disordered RuO2 on Ru(0001) with an OH density of 3.8 nm⁻² (ruthenium native-oxide model), reaction O-H* + Ru(tmm)(CO)3 → O-Ru(CO)3(tmm·H)* (Ru(tmm)(CO)3 = tricarbonyl(trimethylenemethane)ruthenium) at a full inhibitor layer of acetylacetone (enol) (bound by Hacac + OH* → C5H7O2* + H2O; 2.5 per nm²), less one molecule per cell,, 1.57 nm² cell, gas at 10 Pa
functional: transition-state theory on optB88-vdW//r2SCAN+rVV10
remark: not checked against measurements; from a constrained structure, not a true saddle; its electronic state is in doubt; one patch of a glass that a learned potential made; the true top may be higher; with estimated vibrations
common logarithm of the forward reaction rate coefficient (per second, from the adsorbed state) at 250 °C: 1.8
log10 of the reverse rate constant in s⁻¹ at 250 °C: 4.6
lg(rf / s⁻¹) per site, reverse reaction excluded, T = 250 °C: -2.5

clean Mo(110), reaction AlCl3 → AlCl2* + Cl* at a full inhibitor layer of butanethiol (bound by BuSH → C4H9S* + ½ H2; 5.9 per nm²), less one molecule per cell,, 1.54 nm² cell
functional: r2SCAN+rVV10
remark: not checked against measurements; the top may be a constrained point on the way into the layer
saddle-point energy relative to the isolated reactants: 0.15 eV
ETS(inhibited) − ETS(uninhibited), each at its best site: 2.85 eV

Si(110) surface with each topmost Si atom capped by one hydrogen atom, reaction Si-H* + HfCl4 → Si-HfCl3* + HCl, 1.25 nm² cell, gas at 10 Pa
functional: transition-state theory on optB88-vdW//r2SCAN+rVV10
remark: r2SCAN+rVV10 missed its lab check on sticking probabilities; with estimated vibrations
log10 of the net turnover frequency in s⁻¹ at 150 °C, neglecting competing reactions: -20.7
log10 of the net turnover frequency in s⁻¹ at 250 °C, neglecting competing reactions: -16.8
log10 of the net turnover frequency in s⁻¹ at 350 °C, neglecting competing reactions: -14.1
log10 of the net turnover frequency in s⁻¹ at 450 °C, neglecting competing reactions: -12.2

amorphous MoO3 with 4.1 OH per nm² (a model of molybdenum's native oxide), reaction Ru(tmm)(CO)3 → Ru(tmm)(CO)2* + CO (Ru(tmm)(CO)3 = tricarbonyl(trimethylenemethane)ruthenium) at a full inhibitor layer of acetic acid (bound by AcOH + OH* → C2H3O2* + H2O; 4.1 per nm²), less one molecule per cell,, 1.46 nm² cell, gas at 10 Pa
functional: transition-state theory on r2SCAN+rVV10
remark: not checked against measurements; a structure isn't fully relaxed; from a constrained structure, not a true saddle; one patch of a glass that a learned potential made; the reference layer relaxed to a lower form; with estimated vibrations
log10 A (s⁻¹), reaction from the adsorbed state, 250 °C: 14.0
common logarithm of the forward reaction rate coefficient (per second, from the adsorbed state) at 250 °C: -2.9

clean Cu(100), reaction [C6H6N]* + MoCl5 → Cl* + [C6H6N]MoCl4* at a full inhibitor layer of aniline (bound by aniline → C6H6N* + ½ H2; 3.9 per nm²), 1.01 nm² cell, gas at 10 Pa
functional: transition-state theory on r2SCAN+rVV10
remark: not checked against measurements; from a constrained structure, not a true saddle; the adsorbed precursor is ionized, so this holds only at about one per cell; the top may be a constrained point on the way into the layer; with estimated vibrations
log10 of the net turnover frequency in s⁻¹ at 250 °C, neglecting competing reactions: -0.7
log10 of the net turnover frequency in s⁻¹ at 400 °C, neglecting competing reactions: -0.6
log10 of the net turnover frequency in s⁻¹ at 550 °C, neglecting competing reactions: -0.8

clean Ru(0001), H2O adsorbed on a full inhibitor layer of methanethiol (bound by MeSH → CH3S* + ½ H2; 6.3 per nm²), 1.57 nm² cell
functional: r2SCAN+rVV10
adsorption-induced dipole moment per cell, positive if its positive end points away from the surface: -0.09 e Å
adsorption-induced work function change: 0.10 eV
zero-point energy correction to the adsorption energy: 0.07 eV
ΔS_ads (harmonic, 250 °C, 1 bar): -130 J/(mol K)

TiN(100) (clean surface), reaction Ru(cymene)(chd) → Ru(cymene)* + chd* (Ru(cymene)(chd) = (1,3-cyclohexadiene)(p-cymene)ruthenium) at a full inhibitor layer of butanethiol (bound by BuSH → C4H9S* + ½ H2; 5.6 per nm²), 1.78 nm² cell, gas at 10 Pa
functional: transition-state theory on rev-vdW-DF2//r2SCAN+rVV10
remark: not checked against measurements; a structure isn't fully relaxed; a surface atom is drawn up, over an unknown barrier; from a constrained structure, not a true saddle; its electronic state is in doubt; the inhibitors move aside, over an unknown barrier; the reference layer relaxed to a lower form; the top may be a constrained point on the way into the layer; with estimated vibrations
common logarithm of the forward reaction rate coefficient (per second, from the adsorbed state) at 250 °C: -74.2

clean W(110), reaction WF6 → WF5* + F* at a full inhibitor layer of acetic acid (bound by AcOH → C2H3O2* + ½ H2; 7.4 per nm²), 1.48 nm² cell
functional: rev-vdW-DF2//r2SCAN+rVV10
remark: not checked against measurements; the inhibitors move aside, over an unknown barrier
ΔE, separated reactants → adsorbed products: 0.34 eV

a-Si3N4 with 4.3 F/nm² and 4.3 NH/nm², reaction Mo(PhEt)2 → Mo(PhEt)* + PhEt (Mo(PhEt)2 = bis(ethylbenzene)molybdenum), 1.16 nm² cell
functional: optB88-vdW//r2SCAN+rVV10
remark: r2SCAN+rVV10 missed its lab check on barriers; a lower path may exist; a structure isn't fully relaxed; from a constrained structure, not a true saddle; its edge-sharing tetrahedra may be unusually reactive; one patch of a glass that a learned potential made; the slab has a lower form
saddle-point energy relative to the isolated reactants: 0.79 eV

TiN(111), with a full layer of NH in the places of the next N versus amorphous Si3N4 with 4.3 NH2 and 4.3 NH per nm², initial uptake of MoF6 with no inhibitor, precursor at 10 Pa
functional: transition-state theory on r2SCAN+rVV10 (no better than guessing on published processes)
remark: this method missed its lab check on sticking probabilities; first steps on ideal surfaces, not a film's selectivity; one patch of a glass that a learned potential made; the limits are for a further step that takes 1 s or no time; the slab has a lower form; this approach missed its lab check on selectivity; uptake on NH-covered TiN may be too high
lower limit of log10 of the uptake rate on NH-covered TiN over that on Si3N4 (550 °C): 0.3
upper limit of log10 of the uptake rate on NH-covered TiN over that on Si3N4 (550 °C): 1.7

non-crystalline HfO2 with 6.7 surface OH groups per square nanometer, tris(methylcyclopentadienyl)yttrium adsorbed on a full inhibitor layer of aniline (bound by aniline + OH* → C6H6N* + H2O; 4.2 per nm²), 1.19 nm² cell, gas at 10 Pa
functional: transition-state theory on ωB97M-V//r2SCAN+rVV10
remark: not checked against measurements; one patch of a glass that a learned potential made; with estimated vibrations
log10(equilibrium coverage) of the molecularly adsorbed species at 250 °C, as a fraction of sites and with reactions neglected: -5.4

bare cubic TaN(100), distorted, reaction [C4H9O3P]H* + HfCl4 → [C4H9O3P]HfCl3* + HCl at a full inhibitor layer of butylphosphonic acid (bound by BuPO3H2 → PC4H10O3* + ½ H2; 5.2 per nm²), less one molecule per cell,, 1.54 nm² cell, gas at 10 Pa
functional: transition-state theory on r2SCAN+rVV10
remark: not checked against measurements; from a constrained structure, not a true saddle; its electronic state is in doubt; the ideal slab's distortion is peculiar to this cell; the reference layer relaxed to a lower form; with estimated vibrations
Ea(from adsorbed state, 250 °C) in the Arrhenius rate law: 1.89 eV
log10 A (s⁻¹), reaction from the adsorbed state, 250 °C: 11.6
common logarithm of the forward reaction rate coefficient (per second, from the adsorbed state) at 250 °C: -6.6
log10 of the probability of reaction per gas-surface collision at 250 °C: -19.2